{"formula": "TlLiHPO3", "sg": "#5", "xc": "r2SCAN+rVV10", "hole mass (along c) [m_e]": 1.5, "hole mass (along b) [m_e]": 2.5, "hole mass (normal to the bc plane) [m_e]": 7.6}
{"formula": "Cu2Pd5Th", "sg": "#139", "xc": "r²SCAN", "states at Fermi level with spin-orbit coupling [per eV per atom]": 0.25}
{"formula": "SnLa4PSe2", "sg": "#10", "xc": "r2SCAN+rVV10", "unscreened plasma energy of free electrons [eV]": 3.06, "lowest plasmon [eV]": 11.92, "sunlight absorbed by an opaque piece [%]": 66, "daylight through a 10 nm film [%]": 51, "width of hyperbolic range [eV]": 0.00, "mean interband ε2 from 800 to 2500 nm": 6.1}
{"formula": "BiAu2Mg3", "sg": "#123", "xc": "r²SCAN", "permittivity at 633 nm (ε1)": -23, "permittivity at 633 nm (ε2)": 14}
{"formula": "Sc4SnGeN", "sg": "Cmcm", "xc": "r²SCAN", "states at the Fermi level [per eV per atom]": 0.71}
{"formula": "SnCuTbS3", "sg": "#11", "xc": "r²SCAN", "remark": "4f levels left out", "computed least direct gap [eV]": 1.71, "computed band gap with spin-orbit coupling [eV]": 1.47, "computed least direct gap with spin-orbit coupling [eV]": 1.69}
{"formula": "K3LuP2O8", "sg": "#147", "xc": "r²SCAN", "mean Bader basin volume (K) [Å³]": 18.9, "mean Bader basin volume (Lu) [Å³]": 11.8, "mean Bader basin volume (P) [Å³]": 2.8, "mean Bader basin volume (O) [Å³]": 16.4}
{"formula": "SrZnCrP2O8", "sg": "#2", "xc": "r2SCAN+U shifted to the HSE06 gap", "refractive index at 589 nm (at 29° from b)": 1.73, "refractive index at 589 nm (at 28° from c)": 1.74, "refractive index at 589 nm (at 40° from a)": 1.76}